DFT-r2SCAN predicts that HfMnIr in No. 74 has a net moment of 0.00 μB/atom. DFT-HSE06 gives V3Fe in Pm-3n a volume of 12.0 Å³/atom. DFT (LDA) gives FePt5 in Cmmm a net moment of 0.73 μB/atom. PET-MAD-S 1.6 (machine-learned potential) predicts that TiSiC2 in Pmc21 has a shear modulus (Hill average) of 79.42 GPa, a Young's modulus (Hill average) of 202.2 GPa, a Poisson's ratio (Hill average) of 0.273, a longitudinal speed of sound in a polycrystal of 8.305 km/s, a transverse speed of sound in a polycrystal of 4.641 km/s and an elastic Debye temperature of 686.4 K.